At the GGA-PBE level, 4H-CSi (started as P63mc (form 1)) shows a relative total energy (R3m phase taken as zero) of -0.13 meV per atom.